First-principles data

| Crystal | Case | Method | Remark | Initial-state Ga 1s core-level binding energy shift relative to the Ga average in the defect-free film [eV] | Defect-induced initial-state shift in the Ga 1s binding energy of the same atom [eV] |
|---|---|---|---|---|---|
| amorphous Ga-Zn-O with Ga:Zn = 2:1 | Ga atom (bonded to 4 O; to 5 O without the defect; 2.85 Å from the defect) at an O vacancy holding one H (charge -1; as H on metal; the missing O was bonded to 3 Ga; nearest metals Ga at 1.2 Å, Ga at 1.8 Å, Ga at 2.8 Å, Ga at 2.9 Å and Zn at 3.5 Å) | r2SCAN | not checked against measurements; a learned potential made the glass; metals trap two of the electrons; without the cell's charged background, about 0.2 eV higher per unit of positive charge; with the core hole its sign may differ | 0.29 | 0.20 |
| amorphous In-Ga-O with In:Ga = 1:5 | Ga atom (neighbours O at 1.82, 1.86, 1.87 and 1.93 Å; nearest metal Ga at 2.88 Å; 2.46 Å from the defect) at interstitial H (charge +1; as a hydroxyl; nearest metals Ga at 2.5 Å, In at 2.6 Å, Ga at 2.6 Å, Ga at 2.7 Å and In at 2.8 Å) | r2SCAN | not checked against measurements; a learned potential made the glass; without the cell's charged background, about 0.2 eV higher per unit of positive charge; with the core hole its sign may differ | 0.91 | 0.57 |
| amorphous Ga-Zn-O with Ga:Zn = 5:1 | Ga atom (bonded to 5 O; 2.90 Å from the defect) at an O vacancy holding two H (charge +2; as one H on metal and a hydroxyl; the missing O was bonded to 3 Ga; nearest metals Ga at 1.6 Å, Ga at 2.6 Å, Ga at 3.0 Å, Ga at 3.3 Å and Ga at 3.3 Å) | r2SCAN | not checked against measurements; a learned potential made the glass; without the cell's charged background, about 0.2 eV higher per unit of positive charge; with the core hole its sign may differ | 0.35 | 0.30 |
| amorphous In-Ga-O with In:Ga = 1:2 | Ga atom (bonded to 5 O; 3.12 Å from the defect) at interstitial H (charge -1; as H on metal; nearest metals Ga at 1.6 Å, In at 2.1 Å, Ga at 2.8 Å, Ga at 2.8 Å and Ga at 2.8 Å) | r2SCAN | not checked against measurements; a learned potential made the glass; usually not the lowest form at this charge; without the cell's charged background, about 0.2 eV higher per unit of positive charge; with the core hole its sign may differ | -0.44 | -0.12 |
| amorphous Ga-Zn-O with Ga:Zn = 1:2 | Ga atom (bonded to 4 O; 3.53 Å from the defect) at interstitial H (charge -1; as H on metal; nearest metals Zn at 1.7 Å, Ga at 1.7 Å, Zn at 2.7 Å, Zn at 3.0 Å and Zn at 3.1 Å) | r2SCAN | not checked against measurements; a learned potential made the glass; usually not the lowest form at this charge; without the cell's charged background, about 0.2 eV higher per unit of positive charge; with the core hole its sign may differ | 0.50 | 0.15 |
| amorphous Ga-Zn oxide (Ga:Zn = 1:5) | Ga atom (bonded to 4 O; 3.50 Å from the defect) at interstitial H (charge -1; as H on metal; nearest metals Zn at 1.6 Å, Zn at 1.8 Å, Zn at 3.1 Å, Zn at 3.2 Å and Ga at 3.3 Å) | r2SCAN | not checked against measurements; a learned potential made the glass; usually not the lowest form at this charge; without the cell's charged background, about 0.2 eV higher per unit of positive charge; with the core hole its sign may differ | 0.20 | 0.03 |
| amorphous Ga₂O₃ | Ga atom (bonded to 4 O; 3.31 Å from the defect) at an O vacancy holding two H (charge +2; as one H on metal and a hydroxyl; the missing O was bonded to 3 Ga; nearest metals Ga at 1.9 Å, Ga at 2.3 Å, Ga at 2.5 Å, Ga at 2.7 Å and Ga at 2.9 Å) | r2SCAN | not checked against measurements; a learned potential made the glass; without the cell's charged background, about 0.2 eV higher per unit of positive charge; with the core hole its sign may differ | 0.18 | 0.07 |
| amorphous Ga-Zn-O with Ga:Zn = 1:1 | Ga atom (bonded to 6 O; to 5 O without the defect; 2.49 Å from the defect) at interstitial H (charge -1; as a hydroxyl; nearest metals Zn at 2.2 Å, Zn at 2.3 Å, Ga at 2.4 Å, Ga at 2.5 Å and Zn at 2.6 Å) | r2SCAN | not checked against measurements; a learned potential made the glass; metals trap two of the electrons; includes a lasting rearrangement of the glass; without the cell's charged background, about 0.2 eV higher per unit of positive charge; with the core hole its sign may differ | 0.03 | 0.30 |
| amorphous In-Ga-O with In:Ga = 1:1 | Ga atom (bonded to 4 O; to 5 O without the defect; 2.42 Å from the defect) at an O vacancy holding one H (charge +1; as H on metal; the missing O was bonded to 3 In and 1 Ga; nearest metals In at 2.0 Å, In at 2.1 Å, Ga at 2.4 Å, In at 2.6 Å and In at 3.8 Å) | r2SCAN | not checked against measurements; a learned potential made the glass; without the cell's charged background, about 0.2 eV higher per unit of positive charge; with the core hole its sign may differ | 0.32 | 0.27 |
| amorphous multicomponent oxide with In, Ga and Zn cations in a mole ratio of 1:4:1 | Ga atom (bonded to 5 O; to 4 O without the defect; 3.71 Å from the defect) at an O vacancy holding one H (charge -1; as H on metal; the missing O was bonded to 2 Ga; nearest metals Ga at 1.9 Å, Ga at 2.3 Å, Zn at 2.6 Å, Ga at 2.9 Å and Zn at 3.0 Å) | r2SCAN | not checked against measurements; a learned potential made the glass; metals trap two of the electrons, and in HSE06 such forms are almost never as stable as charge +1; without the cell's charged background, about 0.2 eV higher per unit of positive charge; with the core hole its sign may differ | -0.02 | -0.01 |
| a-InGaZnO₄ cooled at a rate of 270 × 10¹² K/s | Ga atom (bonded to 4 O; 3.42 Å from the defect) at an O vacancy with one H 2.1 Å away (charge -1; as H on metal; the missing O was bonded to 1 Ga and 3 Zn; the metals nearest to the vacant site are Ga at 1.7 Å, Zn at 1.8 Å, Zn at 2.0 Å, Zn at 2.6 Å and Zn at 2.7 Å) | r2SCAN | not checked against measurements; a learned potential made the glass; it may ionize in a larger cell; metals trap two of the electrons, and in HSE06 such forms are almost never as stable as charge +1; includes a lasting rearrangement of the glass; without the cell's charged background, about 0.2 eV higher per unit of positive charge; with the core hole its sign may differ | 0.19 | 0.12 |
| amorphous In-Ga-Zn oxide (In:Ga:Zn = 1:2:1) | Ga atom (bonded to 4 O; 3.09 Å from the defect) at interstitial H (charge -1; as a hydroxyl; nearest metals Ga at 2.4 Å, Zn at 2.6 Å, In at 3.0 Å, Ga at 3.1 Å and Ga at 3.5 Å) | r2SCAN | not checked against measurements; a learned potential made the glass; it may ionize in a larger cell; metals trap two of the electrons, and in HSE06 such forms are almost never as stable as charge +1; without the cell's charged background, about 0.2 eV higher per unit of positive charge; with the core hole its sign may differ | -0.53 | -0.40 |
| amorphous multicomponent oxide with In, Ga and Zn cations in a mole ratio of 5:1:3 | Ga atom (bonded to 4 O; 3.93 Å from the defect) at interstitial H (charge -1; as H on metal; nearest metals Zn at 1.7 Å, In at 1.9 Å, Zn at 2.5 Å, Ga at 2.9 Å and In at 3.2 Å) | r2SCAN | not checked against measurements; a learned potential made the glass; usually not the lowest form at this charge; without the cell's charged background, about 0.2 eV higher per unit of positive charge; with the core hole its sign may differ | 0.12 | -0.03 |
| amorphous multicomponent oxide with In, Ga and Zn cations in a mole ratio of 2:3:1 | Ga atom (neighbours O at 1.81, 1.83 and 1.88 Å; H at 1.56 Å; nearest metal Ga at 2.78 Å; 1.56 Å from the defect) at interstitial H (charge -1; as H on metal; nearest metals Ga at 1.6 Å, Ga at 2.3 Å, Ga at 2.5 Å, Ga at 2.7 Å and Ga at 3.0 Å) | r2SCAN | not checked against measurements; a learned potential made the glass; usually not the lowest form at this charge; without the cell's charged background, about 0.2 eV higher per unit of positive charge; with the core hole its sign may differ | -0.33 | -0.62 |
| amorphous In-Ga-Zn oxide (In:Ga:Zn = 3:1:1) | Ga atom (with a share of the trapped electrons; neighbours O at 1.89, 1.91 and 1.93 Å; nearest metal Zn at 2.43 Å; 4.11 Å from the defect) at interstitial H (charge -1; as a hydroxyl; nearest metals In at 2.6 Å, Zn at 2.8 Å, In at 2.8 Å, In at 2.9 Å and In at 3.0 Å) | r2SCAN | not checked against measurements; a learned potential made the glass; it may ionize in a larger cell; metals trap two of the electrons, and in HSE06 such forms are almost never as stable as charge +1; includes a lasting rearrangement of the glass; without the cell's charged background, about 0.2 eV higher per unit of positive charge; with the core hole its sign may differ | -0.22 | -0.08 |